bare amorphous InGaZnO4, In atom (bonded to O of the surface) of adsorbed InCp (with a ligand detached from its metal), coverage 0.86 per nm²
functional: r2SCAN+rVV10
remark: one small patch, and a learned potential made the glass; partly dissociated, with a bond stretched by over 18%
In–O bond length to the surface: 2.21 Å
vertical position with respect to the top non-H surface atom prior to adsorption: 0.5 Å